As measured, BPO4 (I-4) has a refractive index of 1.597 (high-cristobalite type, at 589 nm, mean index) and a size of the birefringence of 0.0052 (at 1014 nm).
Task: estimate the an independent-particle absorption spectrum (r²SCAN, shifted to HSE06's gap) result for cristobalite-type boron phosphate (space group #82) (gap: HSE06, wavelength: 589, thickness: 500).
Answer: theoretical height of the onset of absorption above the band gap 0.97 eV, refractive index at 589 nm 1.58 and birefringence at 589 nm 0.013

Task: estimate the r²SCAN+rVV10 result for monoclinic Sr<sub>2</sub>NbMoO<sub>6</sub> (strontium niobium molybdenum oxide) (space group #14).
Answer: largest atomic moment 1.38 μB, magnetisation 0.00 T and lead of parallel spins over the best other order -151.2 meV per magnetic atom

Task: estimate the r²SCANh result for triclinic B<sub>24</sub>Cu<sub>8</sub>S<sub>13</sub> (space group #1).
Answer: volume 12 Å³/atom

Q: What does r²SCAN+rVV10 give for tetragonal AcBi<sub>2</sub>BrO<sub>4</sub> (space group #123)?
A: The energy of formation is -2.1 eV/atom.

Q: What does DFT-PBE give for Cs2BaVBr6 (space group P21/c)?
A: The energy of formation is -1.6 eV/atom.

Task: estimate the LDA against the same mixture result for monoclinic NaLi<sub>2</sub>AlF<sub>6</sub> (sodium lithium aluminum fluoride) (space group #7) (compare: mixture).
Answer: energy in LDA above the mixture of its competing phases 24 meV per atom

Q: What does r²SCAN+D4 give for orthorhombic AuCl (gold(I) chloride) (space group #63)?
A: The net moment is 0.0 μB/atom.

Q: What does DFT-r2SCAN give for cubic Mn-Cu-Al compound Mn<sub>2</sub>CuAl (space group #225)?
A: The net moment is 0.0 μB/atom.

Task: estimate the DFT-r2SCAN result for orthorhombic BSiTi (space group #62).
Answer: volume 11 Å³/atom

Q: What does DFT-r2SCAN give for CdFe2S4 (space group I-42m)?
A: The largest atomic moment is 3.44 μB, the magnetisation is 0.00 T and the lead of parallel spins over the best other order is -474 meV per magnetic atom.

Q: What does r²SCAN+rVV10 give for Ni3SeO8 (space group R-3m) (remark: the magnetic order is undecided)?
A: The net moment is 0.0 μB/atom.

Q: What does DFT-HSE06 give for Mn2SnS4 (space group Cmmm)?
A: The theoretical least direct gap is 1.95 eV.

Q: What does r²SCAN+U+rVV10 give for orthorhombic MnBr<sub>2</sub> (manganese bromide) (space group #58)?
A: The net moment is 0.0 μB/atom.

Task: estimate the r²SCAN+rVV10 result for Cu2FeSnS4 (space group I-42m).
Answer: largest atomic moment 3.21 μB, magnetisation 0.00 T and lead of parallel spins over the best other order -19 meV per magnetic atom

Q: What does DFT-PBE give for tetragonal FLuS (space group #129)?
A: The theoretical least direct gap is 1.40 eV.

Q: What does DFT-r2SCAN give for LaIr4Sn12 (space group Im-3)?
A: The density is 9.25 g/cm³, the cohesive energy is 4.45 eV/atom and the states at Fermi level is 0.57 per eV per atom.